DFT results

Formula & Symmetry & Method & Remark & Energy of mixing from RbO and LiO in the Immm structure [meV/atom] \\
\hline
orthorhombic LiRb5O6 & Imm2, #44 & vdW-DF2 & doubtful: the cell and its end members may not have kept one structure & 25.52 \\
orthorhombic Li5RbO6 & Imm2, #44 & HSE06 & doubtful: the cell and its end members may not have kept one structure & 96.31 \\